First-principles data

crystal	symmetry	case	functional	electron affinity [eV]
MgHfN2	I-42d	(110) surface, 5.1 Å film	optB88-vdW	2.55